DFT results

IrIn8Bi2 (P-1, no. 2), 193Ir Mössbauer effect / r2SCAN meta-GGA / electric quadrupole splitting at the iridium nucleus 0.81 mm/s / Vzz(Ir) 5.15 ×10²¹ V/m² / asymmetry parameter η of the Ir EFG tensor 0.31